Simulation summary

## Sb$_4$AsPS$_4$ [Cm, #8]
HSE06+D3(BJ) results
ΔH$_{mix}$ relative to Sb$_2$AsS$_2$ (C2/m) and Sb$_2$PS$_2$ (C2/m): 4.013 meV per atom